DFT results

tetragonal intermetallic NbPd8 (space group I4/mmm, no. 139) by SevenNet-l3i5 (machine-learned potential) => elastic stiffness c44 72.09 GPa, polycrystalline Poisson's ratio ν (Hill average) 0.369, longitudinal wave speed cL in a polycrystal 4.814 km s⁻¹, transverse acoustic velocity vT in polycrystalline form 2.191 km s⁻¹, Debye temperature from elastic constants 294.0 K